Simulation summary

At the HISS level, C on Al's site in alpha-Al2O3 in R-3c (net spin 1 μB at charge +2 and 0 μB at charge +1) (remark: such values missed their lab check) shows a structural relaxation energy of the q = +2 state from the atomic positions of the q = +1 state of 1.55 eV, a S (q = +2, from the q = +1 geometry) of 23, an accepting-mode phonon energy ħΩ for charge state +2, along the +2/+1 configuration coordinate of 60 meV, a structural relaxation energy of the q = +1 state from the atomic positions of the q = +2 state of 1.69 eV, a S (q = +1, from the q = +2 geometry) of 24 and an accepting-mode phonon energy ħΩ for charge state +1, along the +2/+1 configuration coordinate of 65 meV. At the DFT-r2SCAN level, Tc$_{\mathrm{Al}}$ in wurtzite AlN in P6$_3$mc (total magnetic moment 1 μB for q = +1 and 0 μB for q = 0) (remark: such values missed their lab check) shows a structural relaxation energy of the q = +1 state from the atomic positions of the q = 0 state of 0.66 eV, a S (q = +1, from the q = 0 geometry) of 12, an accepting-mode phonon energy ħΩ for charge state +1, along the +1/0 configuration coordinate of 43 meV, a structural relaxation energy of the q = 0 state from the atomic positions of the q = +1 state of 0.65 eV, a S (q = 0, from the q = +1 geometry) of 12 and an accepting-mode phonon energy ħΩ for charge state 0, along the +1/0 configuration coordinate of 43 meV. According to DFT-r2SCAN, the S$_{\mathrm{C}}$–Ge$_{\mathrm{Si}}$ complex in 4H-SiC (hh configuration (C at an h site, Si at an h site), magnetic moment 0 μB in charge state +2 and 1 μB in charge state +1) (remark: the pair isn't bound at some charges; such values missed their lab check) has a structural relaxation energy of the q = +2 state from the atomic positions of the q = +1 state of 0.61 eV, a S (q = +2, from the q = +1 geometry) of 11, an accepting-mode phonon energy ħΩ for charge state +2, along the +2/+1 configuration coordinate of 52 meV, an accepting-mode phonon energy ħΩ for charge state +1, along the +2/+1 configuration coordinate of 40 meV and an emission FWHM at 0 K for hole capture in charge state +1 of 0.49 eV. At the DFT-r2SCAN level, the Pt$_{\mathrm{Si}}$–C$_{\mathrm{Si}}$ complex in diamond cubic Si (total magnetic moment 0 μB for q = 0 and 1 μB for q = -1) (remark: such values missed their lab check) shows a structural relaxation energy of the q = 0 state from the atomic positions of the q = -1 state of 0.09 eV, a S (q = 0, from the q = -1 geometry) of 4.0, an accepting-mode phonon energy ħΩ for charge state 0, along the 0/-1 configuration coordinate of 22 meV, a structural relaxation energy of the q = -1 state from the atomic positions of the q = 0 state of 0.06 eV, a S (q = -1, from the q = 0 geometry) of 3.1 and an accepting-mode phonon energy ħΩ for charge state -1, along the 0/-1 configuration coordinate of 21 meV. At the DD-r2SCAN level, Si$_{\mathrm{Y}}$ in bixbyite Y$_2$O$_3$ (Y site surrounded by 6 O atoms averaging 2.28 Å away, m$_{tot}$(q = +1) = 0 μB, m$_{tot}$(q = 0) = 1 μB) (remark: one charge is never the lowest (negative U); such values missed their lab check) shows a structural relaxation energy of the q = +1 state from the atomic positions of the q = 0 state of 1.22 eV, a S (q = +1, from the q = 0 geometry) of 32, an accepting-mode phonon energy ħΩ for charge state +1, along the +1/0 configuration coordinate of 34 meV, a structural relaxation energy of the q = 0 state from the atomic positions of the q = +1 state of 1.08 eV, a S (q = 0, from the q = +1 geometry) of 28 and an accepting-mode phonon energy ħΩ for charge state 0, along the +1/0 configuration coordinate of 33 meV. At the HISS level, the H$_{\mathrm{i}}$–C$_{\mathrm{O}}$ complex in ZrHfO$_4$ in Pc (O position, neighbour shell 2 Hf + 2 Zr averaging 2.19 Å, spin moment 1 μB at q = -2, 0 μB at q = -3, metastable at q = -2) (remark: one charge is never the lowest (negative U); such values missed their lab check) shows a structural relaxation energy of the q = -2 state from the atomic positions of the q = -3 state of 1.03 eV, a S (q = -2, from the q = -3 geometry) of 26, an accepting-mode phonon energy ħΩ for charge state -2, along the -2/-3 configuration coordinate of 33 meV, a structural relaxation energy of the q = -3 state from the atomic positions of the q = -2 state of 1.06 eV, a S (q = -3, from the q = -2 geometry) of 26 and an accepting-mode phonon energy ħΩ for charge state -3, along the -2/-3 configuration coordinate of 34 meV. At the HISS level, O$_{\mathrm{i}}$ in HfO$_2$ in Pca2$_1$ (total magnetic moment 1 μB for q = +1 and 0 μB for q = 0) (remark: one charge is never the lowest (negative U); such values missed their lab check) shows a structural relaxation energy of the q = +1 state from the atomic positions of the q = 0 state of 1.37 eV, a S (q = +1, from the q = 0 geometry) of 39, an accepting-mode phonon energy ħΩ for charge state +1, along the +1/0 configuration coordinate of 31 meV, a structural relaxation energy of the q = 0 state from the atomic positions of the q = +1 state of 1.51 eV, a S (q = 0, from the q = +1 geometry) of 42 and an accepting-mode phonon energy ħΩ for charge state 0, along the +1/0 configuration coordinate of 32 meV. At the DD-r2SCAN level, F$_{\mathrm{i}}$ in bixbyite In$_2$O$_3$ (total magnetic moment 2 μB for q = +1 and 1 μB for q = 0) (remark: the same atoms are lower as another defect; from an extrapolated curve; such values missed their lab check) shows a structural relaxation energy of the q = +1 state from the atomic positions of the q = 0 state of 0.82 eV and a S (q = +1, from the q = 0 geometry) of 28. At the DFT-HSE06 level, Hf on Si's site next to Mg on Si's site in β-Si3N4 in P63/m (net spin 0 μB at charge 0 and 1 μB at charge -1) (remark: from an extrapolated curve; such values missed their lab check) shows a structural relaxation energy of the q = 0 state from the atomic positions of the q = -1 state of 1.59 eV. At the DFT-r2SCAN level, Zn on Ga's site next to a vacancy of Ga in InGaZnO4 in P2/m (with its cations ordered, net spin 0 μB at charge -2 and 1 μB at charge -3, in a metastable form at charge -2) (remark: one charge is never the lowest (negative U); may be a broken-symmetry spin state; the pair isn't bound at some charges; such values missed their lab check) shows a structural relaxation energy of the q = -2 state from the atomic positions of the q = -3 state of 0.40 eV, a S (q = -2, from the q = -3 geometry) of 8.8, an accepting-mode phonon energy ħΩ for charge state -2, along the -2/-3 configuration coordinate of 28 meV, a structural relaxation energy of the q = -3 state from the atomic positions of the q = -2 state of 0.44 eV, a S (q = -3, from the q = -2 geometry) of 9.5 and an accepting-mode phonon energy ħΩ for charge state -3, along the -2/-3 configuration coordinate of 30 meV. At the DFT-r2SCAN level, Ni$_{\mathrm{La}}$ in hexagonal La$_2$O$_3$ in P$\bar{3}$m1 (total spin moment of 2 μB in the -1 charge state and 1 μB in the -2 charge state, with a metastable structure in the -2 charge state) (remark: it has rearranged away from the named sites; such values missed their lab check) shows a structural relaxation energy of the q = -1 state from the atomic positions of the q = -2 state of 1.23 eV and a structural relaxation energy of the q = -2 state from the atomic positions of the q = -1 state of 1.43 eV. At the DFT-r2SCAN level, C$_{\mathrm{O}}$ in monoclinic ZrO$_2$ in P2$_1$/c (3-fold Zr-coordinated O site, mean distance 2.09 Å, total magnetic moment 1 μB for q = +5 and 0 μB for q = +4, metastable configuration for q = +4) (remark: it has rearranged away from the named sites; one charge is never the lowest (negative U); such values missed their lab check) shows a structural relaxation energy of the q = +5 state from the atomic positions of the q = +4 state of 1.59 eV, a S (q = +5, from the q = +4 geometry) of 41, an accepting-mode phonon energy ħΩ for charge state +5, along the +5/+4 configuration coordinate of 35 meV, a structural relaxation energy of the q = +4 state from the atomic positions of the q = +5 state of 1.51 eV, a S (q = +4, from the q = +5 geometry) of 31 and an accepting-mode phonon energy ħΩ for charge state +4, along the +5/+4 configuration coordinate of 45 meV. According to DFT-HSE06, the V$_{\mathrm{Ga}}$–Hf$_{\mathrm{Ga}}$ complex in β-Ga$_2$O$_3$ in C2/m (at Ga sites with 4 O neighbors (average 1.84 Å) and 4 O neighbors (average 1.84 Å), spin moment 2 μB in the +2 charge state and 1 μB in the +1 charge state) (remark: one charge is never the lowest (negative U); the pair isn't bound at some charges; such values missed their lab check) has a structural relaxation energy of the q = +2 state from the atomic positions of the q = +1 state of 1.45 eV and a structural relaxation energy of the q = +1 state from the atomic positions of the q = +2 state of 2.55 eV. According to HISS, the V$_{\mathrm{O}}$–Al$_{\mathrm{Si}}$ complex in alpha-quartz SiO$_2$ in P3$_2$21 (total spin moment of 0 μB in the +1 charge state and 1 μB in the 0 charge state, with a metastable structure in the 0 charge state) (remark: one charge is never the lowest (negative U); such values missed their lab check) has a structural relaxation energy of the q = +1 state from the atomic positions of the q = 0 state of 1.85 eV. According to DD-r2SCAN, Mo$_{\mathrm{Ti}}$ in tetragonal TiSrO$_3$ (total magnetic moment 1 μB for q = +1 and 2 μB for q = 0) (remark: depends on the cell's size; may include a distortion of the host itself; such values missed their lab check) has a structural relaxation energy of the q = +1 state from the atomic positions of the q = 0 state of 0.93 eV, a S (q = +1, from the q = 0 geometry) of 19, an accepting-mode phonon energy ħΩ for charge state +1, along the +1/0 configuration coordinate of 40 meV, a structural relaxation energy of the q = 0 state from the atomic positions of the q = +1 state of 0.87 eV, a S (q = 0, from the q = +1 geometry) of 18 and an accepting-mode phonon energy ħΩ for charge state 0, along the +1/0 configuration coordinate of 40 meV. At the HISS level, B on Si's site next to a vacancy of Si in zinc-blende SiGe in F-43m (an ordered alloy, net spin 2 μB at charge -1 and 1 μB at charge -2) (remark: the spin is unsure; the pair isn't bound at some charges; such values missed their lab check) shows a structural relaxation energy of the q = -1 state from the atomic positions of the q = -2 state of 0.19 eV, a S (q = -1, from the q = -2 geometry) of 15, an accepting-mode phonon energy ħΩ for charge state -1, along the -1/-2 configuration coordinate of 13 meV, a structural relaxation energy of the q = -2 state from the atomic positions of the q = -1 state of 0.08 eV, a S (q = -2, from the q = -1 geometry) of 6.4 and an accepting-mode phonon energy ħΩ for charge state -2, along the -1/-2 configuration coordinate of 13 meV. At the HISS level, Fe on Hf's site in HfSiO4 in I41/amd (net spin 6 μB at charge 0 and 5 μB at charge -1) (remark: the spin is unsure; from an extrapolated curve; such values missed their lab check) shows a structural relaxation energy of the q = 0 state from the atomic positions of the q = -1 state of 1.45 eV and a S (q = 0, from the q = -1 geometry) of 39. At the DFT-r2SCAN level, vanadium incorporated on the Ti sublattice in anatase TiO$_2$ in I4$_1$/amd (total magnetic moment 1 μB for q = 0 and 2 μB for q = -1) (remark: from an extrapolated curve; such values missed their lab check) shows a structural relaxation energy of the q = -1 state from the atomic positions of the q = 0 state of 0.56 eV and a S (q = -1, from the q = 0 geometry) of 10. According to DFT-HSE06, Be on C's site next to O on C's site in C in Fd-3m (net spin 1 μB at charge +1 and 0 μB at charge 0) (remark: such values missed their lab check) has a structural relaxation energy of the q = +1 state from the atomic positions of the q = 0 state of 0.28 eV, a S (q = +1, from the q = 0 geometry) of 2.7, an accepting-mode phonon energy ħΩ for charge state +1, along the +1/0 configuration coordinate of 104 meV, a structural relaxation energy of the q = 0 state from the atomic positions of the q = +1 state of 0.34 eV, a S (q = 0, from the q = +1 geometry) of 2.8 and an accepting-mode phonon energy ħΩ for charge state 0, along the +1/0 configuration coordinate of 121 meV. According to DFT-HSE06, Cr$_{\mathrm{Al}}$ in rhombohedral AlLaO$_3$ (total magnetic moment 1 μB for q = +2 and 2 μB for q = +1) (remark: such values missed their lab check) has a structural relaxation energy of the q = +2 state from the atomic positions of the q = +1 state of 0.83 eV, a S (q = +2, from the q = +1 geometry) of 16, an accepting-mode phonon energy ħΩ for charge state +2, along the +2/+1 configuration coordinate of 42 meV, a structural relaxation energy of the q = +1 state from the atomic positions of the q = +2 state of 0.89 eV, a S (q = +1, from the q = +2 geometry) of 17 and an accepting-mode phonon energy ħΩ for charge state +1, along the +2/+1 configuration coordinate of 43 meV. According to DD-RSH-CAM, Ag$_{\mathrm{Al}}$ in luzonite AlGa$_3$As$_4$ in P$\bar{4}$3m (alloy with ordered site occupancies) (remark: unreliable, as a larger cell changes the relaxation energy greatly) has a reorganization energy for electron capture by the q = -1 defect of 0.16 eV and an average phonon energy for electron capture in charge state -1 of 20 meV. At the DFT-r2SCAN level, vanadium incorporated on the B sublattice in c-BN (total magnetic moment 0 μB for q = +2 and 1 μB for q = +1) (remark: such values missed their lab check) shows a structural relaxation energy of the q = +2 state from the atomic positions of the q = +1 state of 0.48 eV, a S (q = +2, from the q = +1 geometry) of 4.2, an accepting-mode phonon energy ħΩ for charge state +2, along the +2/+1 configuration coordinate of 101 meV, a structural relaxation energy of the q = +1 state from the atomic positions of the q = +2 state of 0.52 eV, a S (q = +1, from the q = +2 geometry) of 4.4 and an accepting-mode phonon energy ħΩ for charge state +1, along the +2/+1 configuration coordinate of 107 meV. At the DFT-HSE06 level, Fe$_{\mathrm{Ge}}$ in rutile GeO$_2$ in P4$_2$/mnm (total spin moment of 2 μB in the 0 charge state and 3 μB in the -1 charge state, with a metastable structure in the -1 charge state) (remark: a lower electronic state was found; such values missed their lab check) shows a structural relaxation energy of the q = 0 state from the atomic positions of the q = -1 state of 1.05 eV, a S (q = 0, from the q = -1 geometry) of 15, an accepting-mode phonon energy ħΩ for charge state 0, along the 0/-1 configuration coordinate of 64 meV, a structural relaxation energy of the q = -1 state from the atomic positions of the q = 0 state of 1.14 eV, a S (q = -1, from the q = 0 geometry) of 16 and an accepting-mode phonon energy ħΩ for charge state -1, along the 0/-1 configuration coordinate of 66 meV. At the DD-r2SCAN level, the V$_{\mathrm{O}}$–Na$_{\mathrm{Zn}}$ complex in zincite (ZnO) (total magnetic moment 0 μB for q = +1 and 1 μB for q = 0) (remark: one charge is never the lowest (negative U); such values missed their lab check) shows a structural relaxation energy of the q = +1 state from the atomic positions of the q = 0 state of 1.30 eV, a S (q = +1, from the q = 0 geometry) of 78, an accepting-mode phonon energy ħΩ for charge state +1, along the +1/0 configuration coordinate of 14 meV, an accepting-mode phonon energy ħΩ for charge state 0, along the +1/0 configuration coordinate of 15 meV and an emission FWHM at 0 K for hole capture in charge state 0 of 0.42 eV.